Simulation summary

We ran PBEsol+DMFT on Mo substituting for Al (12-fold site) in Fe5Al8 (I-43m) (1 in 16) and found that its largest long-lived d-shell local moment in the paramagnetic state is 1.254 μB and its largest instantaneous d-shell magnetic moment is 2.020 μB. When a neutral missing manganese atom in wurtz-stannite Cu2MnS4Si (32-atom cell) is calculated with PBEsol+DMFT, the largest long-lived d-shell local moment in the paramagnetic state is 4.750 μB and the largest instantaneous d-shell magnetic moment is 4.778 μB. When the MnSn2Te4(1 0 0) surface (C2/m) (13.5 Å film) is calculated with PBEsol+DMFT, the largest long-lived d-shell local moment in the paramagnetic state is 3.762 μB and the largest instantaneous d-shell magnetic moment is 3.882 μB. When an iron-for-cobalt substitution in CoMo3 (Pm-3n) (1 in 8) is calculated with PBEsol+DMFT, the largest long-lived d-shell local moment in the paramagnetic state is 1.393 μB and the largest instantaneous d-shell magnetic moment is 2.182 μB. When Si substituting for Ge in Mn2Ge (P63/mmc) (1 in 12) is calculated with PBEsol+DMFT, the largest long-lived d-shell local moment in the paramagnetic state is 2.623 μB and the largest instantaneous d-shell magnetic moment is 3.007 μB. When Mn substituting for Cd in CdCN2 (R-3m) (1 in 13) is calculated with PBEsol+DMFT, the largest long-lived d-shell local moment in the paramagnetic state is 4.782 μB and the largest instantaneous d-shell magnetic moment is 4.805 μB. We ran PBEsol+DMFT on the O3VY(0 0 1) surface (Pnma) (5.2 Å film) and found that its largest long-lived d-shell local moment in the paramagnetic state is 1.906 μB and its largest instantaneous d-shell magnetic moment is 2.135 μB. When the (001) surface of CsVSe2 (C2/c) (10.6 Å film) is calculated with PBEsol+DMFT, the largest long-lived d-shell local moment in the paramagnetic state is 2.344 μB and the largest instantaneous d-shell magnetic moment is 2.690 μB. When the Al5Co4Fe(1 1 0) surface (P4/mmm) (4.0 Å film) is calculated with PBEsol+DMFT, the largest long-lived d-shell local moment in the paramagnetic state is 1.747 μB and the largest instantaneous d-shell magnetic moment is 2.250 μB. We ran PBEsol+DMFT on AsCoNi (Pnma) and found that its largest long-lived d-shell local moment in the paramagnetic state is 0.100 μB and its largest instantaneous d-shell magnetic moment is 1.366 μB. We ran PBEsol+DMFT on MnRu2Sb (Fm-3m) and found that its largest long-lived d-shell local moment in the paramagnetic state is 3.664 μB and its largest instantaneous d-shell magnetic moment is 3.805 μB. When Cr5Se8Tl (P-1) is calculated with PBEsol+DMFT, the largest long-lived d-shell local moment in the paramagnetic state is 3.205 μB and the largest instantaneous d-shell magnetic moment is 3.416 μB. When CrFe2RuTa2 (C2/m) is calculated with PBEsol+DMFT, the largest long-lived d-shell local moment in the paramagnetic state is 0.561 μB, the largest instantaneous d-shell magnetic moment is 1.987 μB and the QP mass enhancement is 1.441. We ran PBEsol+DMFT on the (100) surface of SrRhCoAs2 (I-4m2) (5.9 Å film) and found that its largest long-lived d-shell local moment in the paramagnetic state is 0.358 μB, its largest instantaneous d-shell magnetic moment is 1.452 μB and its QP mass enhancement is 1.254. When a chlorine-for-fluorine substitution in rutile F2Ni (P4_2/mnm) (1 in 16) is calculated with PBEsol+DMFT, the largest long-lived d-shell local moment in the paramagnetic state is 1.941 μB and the largest instantaneous d-shell magnetic moment is 1.956 μB. We ran PBEsol+DMFT on the Br4Cl2RuTl2(0 0 1) surface (C2/m) (11.6 Å film) and found that its largest long-lived d-shell local moment in the paramagnetic state is 1.718 μB and its largest instantaneous d-shell magnetic moment is 2.118 μB. We ran PBEsol+DMFT on a neutral missing copper atom (6-fold site) in Cu7LaO12 (Im-3) (40-atom cell) and found that its largest long-lived d-shell local moment in the paramagnetic state is 0.166 μB and its largest instantaneous d-shell magnetic moment is 0.988 μB. When CrF6GaIn (C2) is calculated with PBEsol+DMFT, the largest long-lived d-shell local moment in the paramagnetic state is 3.941 μB and the largest instantaneous d-shell magnetic moment is 3.965 μB. We ran PBEsol+DMFT on the (110) surface of VIrAl2 (Fm-3m) (8.5 Å film) and found that its largest long-lived d-shell local moment in the paramagnetic state is 2.960 μB and its largest instantaneous d-shell magnetic moment is 3.244 μB. We ran PBEsol+DMFT on the Ir3Ru2Zn(1 1 0) surface (P4/mmm) (3.8 Å film) and found that its largest long-lived d-shell local moment in the paramagnetic state is 0.406 μB, its largest instantaneous d-shell magnetic moment is 1.652 μB and its QP mass enhancement is 1.195. When the Co2CuSn4(10-11) surface (R-3m) (10.5 Å film) is calculated with PBEsol+DMFT, the largest long-lived d-shell local moment in the paramagnetic state is 0.357 μB, the largest instantaneous d-shell magnetic moment is 1.409 μB and the QP mass enhancement is 1.359. When GaPtV (Cmcm) is calculated with PBEsol+DMFT, the largest long-lived d-shell local moment in the paramagnetic state is 1.532 μB and the largest instantaneous d-shell magnetic moment is 2.365 μB. We ran PBEsol+DMFT on Co3Fe4Pd (I4_1/amd) and found that its largest long-lived d-shell local moment in the paramagnetic state is 2.448 μB and its largest instantaneous d-shell magnetic moment is 2.700 μB. When Cr substituting for Cu in stannite Cu2ZnGeSe4 (I-42m) (1 in 8) is calculated with PBEsol+DMFT, the largest long-lived d-shell local moment in the paramagnetic state is 4.673 μB and the largest instantaneous d-shell magnetic moment is 4.710 μB.